DFT results

Within DFT (r2SCAN), the (110) surface of NaAg3HfTe4 in P-43m is found to have a specific surface energy of 0.4 J m-2.

Within DFT (r2SCAN), Ti5Re23Cu in Cm (no spin) is found to have a mass per unit volume of 17.39 g/cm^3, a cohesion energy of 7.14 eV/atom and a N(EF) of 0.689 per eV per atom.

Within r2SCAN+rVV10, a (1 1 0)-oriented surface of TiVGa6 in P4/mmm is found to have a work function Φ of 4.2 eV.

Within DFT (r2SCAN), Zr4W3Mo3Re2 in C2/m is found to have an enthalpy of formation of -0.2 eV/atom.